## bare (0001) face of alpha-phase Al2O3, top Al atom (originally bonded to 3 O) carrying 2 acac (the surface has 2 H on its O atoms), in-plane supercell area: 1.37 nm2
r²SCAN+rVV10 results
remark: a state may be metastable; crowded by its periodic images
Bader charge of the Al atom: 2.61 e
total Bader charge of the ligands: -1.76 e
outward displacement of the Al atom: 1.08 Å
length of the Al atom's shortest bond to the surface: 1.77 Å
number of the Al atom's remaining bonds to the surface: 3

## α-AlF3(01-12) at the pentacoordinated surface site, top Al atom (originally bonded to 5 F) carrying 3 CH3 (the surface has 3 F fewer), in-plane supercell area: 1.92 nm2
r²SCAN+rVV10 results
remark: a state may be metastable; includes a rearrangement of the surface
Bader charge of the Al atom: 2.46 e
total Bader charge of the ligands: -2.31 e
outward displacement of the Al atom: 2.44 Å
length of the Al atom's shortest bond to the surface: 1.78 Å
number of the Al atom's remaining bonds to the surface: 1